formula	space group	case	method	remark	result
ordered HgSe0.5Te0.5	P3m1	-	SG4	-	heat of formation -0.13 eV atom⁻¹
Nb2Pb3O8	R-3m	-	MACE-MPA-0 (machine-learned potential)	-	average volume per atom 17.0 Å3/atom
CV2	P-3m1	under uniaxial strain of +2.4% in the [11-20] direction	PBEsol	doubtful: the cells may differ in a second way, such as a distortion that only some of them made, so their differences needn't come from the stated change	mean density of states in a window of roughly ±0.2 eV centred on EF 0.512 states/eV per atom; mean Fermi speed 3.485 10⁵ m/s; uniaxial tensile stress (negative in compression) 3.100 GPa
ordered SrI0.5Br1.5	P-4m2	-	r²SCAN+D3(BJ)	doubtful: it includes the strain energy of another functional's geometry	heat of formation -2.49 eV atom⁻¹
MoSTe	Cm	+1.5% uniaxial strain along [010]	PET-OMat-S+D3(BJ) (machine-learned potential)	-	E_strained − E_unstrained 2.314 meV/atom; uniaxial tensile stress (negative in compression) 2.062 GPa
Zn2IrY3	P4/mmm	-	BLYP	-	mean density of states in a window of roughly ±0.2 eV centred on EF 0.681 states/eV per atom
GaFe2Ge	Fm-3m	-	LDA	-	mean density of states in a window of roughly ±0.2 eV centred on EF 0.962 states/eV per atom; mean Fermi speed 2.756 10⁵ m/s
CdBaOSe	P6_3mc	(0001)-plane biaxial strain: -0.75%	LDA	-	E_strained − E_unstrained 0.872 meV/atom; half-trace of the in-plane stress tensor (compression negative) -0.788 GPa
InGaNBi	P3m1	-	HSE06	doubtful	mean Fermi speed 10.40 10⁵ m/s
Ag5Ni	Cmmm	(001)-plane biaxial strain: +0.75%	PBEsol	without LO-TO splitting	top zone-centre optical mode 195 cm⁻¹
SiBr2Cl	C2/m	at 0.5 GPa	LDA	-	softest optical mode frequency at q = 0 (negative if unstable) 38.53 cm⁻¹
ordered Mg0.5Zn0.5O	P-4m2	-	r²SCAN-L	-	average volume per atom 11.9 Å3/atom